{"formula": "a-SiO2 slab with 4.1 surface OH per nm²", "case": "tetraisopropoxohafnium adsorbed, 1.45 nm² of surface per supercell", "xc": "r2SCAN+rVV10", "remark": "not checked against measurements; one patch of a glass that a learned potential made; the slab has a lower form", "adsorption energy for molecular (undissociated) adsorption, negative if favorable [eV]": -1.68}
{"formula": "bare tungsten(110)", "case": "tetraisopropoxohafnium adsorbed on a full inhibitor layer of bis(dimethylamino)dimethylsilane (bound by SiMe2(NMe2)2 → SiC4H12N* + C2H6N*; 1.3 per nm²), 1.48 nm² of surface per supercell", "xc": "optB88-vdW//r2SCAN+rVV10", "remark": "not checked against measurements", "adsorption energy for molecular (undissociated) adsorption, negative if favorable [eV]": -1.21}